Calculated properties

r2SCAN+rVV10 gives an O dangling bond (backed by one Hf) with added H near the interface of amorphous HfO2 on monolayer WS2 (2.0 Å into the amorphous HfO2 from interface 1) (remark: one site in one model; shallow levels aren't counted; a lower structure may be missing) a q (stable for all EF in the 1L-WS2 gap) of 0.00 e.